* tantalum (Im$\bar{3}$m, no. 229): DFT (r2SCAN) (remark: not checked against measurements) ballistic conductance per cross-sectional area of the bulk crystal for [1$\bar{2}$1] transport at 300 K 1.72 ×10¹⁵ S/m²
* tantalum arsenide (I4$_1$md, no. 109): PBEsol on rescaled r2SCAN geometries (remark: not checked against measurements) ballistic conductance per cross-sectional area of the bulk crystal for [110] transport at 300 K 0.0438 ×10¹⁵ S/m²
* ruthenium monosilicide (Pm$\bar{3}$m, no. 221): PBEsol + non-self-consistent spin-orbit coupling on rescaled r2SCAN geometries (remark: not checked against measurements) ballistic conductance per cross-sectional area of the bulk crystal for [001] transport at 300 K 0.439 ×10¹⁵ S/m²
* ruthenium (P6$_3$/mmc, no. 194): DFT (r2SCAN) (remark: not checked against measurements) ballistic conductance per cross-sectional area of the bulk crystal for [0001] transport at 300 K 1.68 ×10¹⁵ S/m²
* niobium (Im$\bar{3}$m, no. 229): RPBE on rescaled r2SCAN geometries (remark: not checked against measurements) ballistic conductance per cross-sectional area of the bulk crystal for [110] transport at 300 K 1.83 ×10¹⁵ S/m²
* PtAl (P213): PBEsol on rescaled r2SCAN geometries (remark: not checked against measurements) ballistic conductance per cross-sectional area of the bulk crystal for [10$\bar{1}$] transport at 300 K 0.203 ×10¹⁵ S/m²
* NiSi2 (Fm-3m): PBEsol on rescaled r2SCAN geometries (remark: not checked against measurements) ballistic conductance per cross-sectional area of the bulk crystal for [1$\bar{1}$0] transport at 300 K 0.584 ×10¹⁵ S/m²
* AlMo$_3$ (Pm$\bar{3}$n, no. 223): PBEsol on rescaled r2SCAN geometries (remark: not checked against measurements) ballistic conductance per cross-sectional area of the bulk crystal for [100] transport at 300 K 0.556 ×10¹⁵ S/m²
* silver (Fm$\bar{3}$m, no. 225): PBEsol + non-self-consistent spin-orbit coupling on rescaled r2SCAN geometries (remark: not checked against measurements) ballistic conductance per cross-sectional area of the bulk crystal for [011] transport at 300 K 0.925 ×10¹⁵ S/m²
* rhodium silicide (P2$_1$3, no. 198): RPBE on rescaled r2SCAN geometries (remark: not checked against measurements) ballistic conductance per cross-sectional area of the bulk crystal for [111] transport at 300 K 0.105 ×10¹⁵ S/m²
* iridium monosilicide (Pnma, no. 62): RPBE on rescaled r2SCAN geometries (remark: not checked against measurements) ballistic conductance per cross-sectional area of the bulk crystal for [10$\bar{1}$] transport at 300 K 0.267 ×10¹⁵ S/m²
* TaP (I41md): DFT (r2SCAN) (remark: not checked against measurements) ballistic conductance per cross-sectional area of the bulk crystal for [010] transport at 300 K 0.0511 ×10¹⁵ S/m²
* molybdenum (Im$\bar{3}$m, no. 229): DFT (r2SCAN) (remark: not checked against measurements) ballistic conductance per cross-sectional area of the bulk crystal for [10$\bar{1}$] transport at 300 K 1.15 ×10¹⁵ S/m²
* Mo3Si (Pm-3n): RPBE on rescaled r2SCAN geometries (remark: not checked against measurements) ballistic conductance per cross-sectional area of the bulk crystal for [010] transport at 300 K 0.804 ×10¹⁵ S/m²
* rhodium (Fm$\bar{3}$m, no. 225): PBEsol on rescaled r2SCAN geometries (remark: not checked against measurements) ballistic conductance per cross-sectional area of the bulk crystal for [111] transport at 300 K 2.22 ×10¹⁵ S/m²
* tungsten (Im$\bar{3}$m, no. 229): DFT (r2SCAN) (remark: not checked against measurements) ballistic conductance per cross-sectional area of the bulk crystal for [011] transport at 300 K 0.791 ×10¹⁵ S/m²
* Al3Ti (I4/mmm), D022 structure: DFT (r2SCAN) (remark: not checked against measurements) ballistic conductance per cross-sectional area of the bulk crystal for [1$\bar{1}$$\bar{1}$] transport at 300 K 0.516 ×10¹⁵ S/m²
* aluminum (Fm$\bar{3}$m, no. 225): RPBE on rescaled r2SCAN geometries (remark: not checked against measurements) ballistic conductance per cross-sectional area of the bulk crystal for [001] transport at 300 K 1.53 ×10¹⁵ S/m²
* Pt (Fm-3m): r2SCAN on rescaled PBEsol geometries (remark: not checked against measurements) ballistic conductance per cross-sectional area of the bulk crystal for [100] transport at 300 K 2.07 ×10¹⁵ S/m²
* platinum silicide (Pnma, no. 62): DFT (r2SCAN) (remark: not checked against measurements) ballistic conductance per cross-sectional area of the bulk crystal for [010] transport at 300 K 0.429 ×10¹⁵ S/m²
* dimolybdenum nitride (I4$_1$/amd, no. 141): PBEsol + non-self-consistent spin-orbit coupling on rescaled r2SCAN geometries (remark: not checked against measurements) ballistic conductance per cross-sectional area of the bulk crystal for [110] transport at 300 K 0.920 ×10¹⁵ S/m²
* AlIr (Pm$\bar{3}$m, no. 221): PBEsol + non-self-consistent spin-orbit coupling on rescaled r2SCAN geometries (remark: not checked against measurements) ballistic conductance per cross-sectional area of the bulk crystal for [011] transport at 300 K 0.307 ×10¹⁵ S/m²
* vanadium disilicide (P6$_2$22, no. 180): RPBE on rescaled r2SCAN geometries (remark: not checked against measurements) ballistic conductance per cross-sectional area of the bulk crystal for [11$\bar{2}$0] transport at 300 K 0.417 ×10¹⁵ S/m²
* copper (Fm$\bar{3}$m, no. 225): PBEsol on rescaled r2SCAN geometries (remark: not checked against measurements) ballistic conductance per cross-sectional area of the bulk crystal for [110] transport at 300 K 1.18 ×10¹⁵ S/m²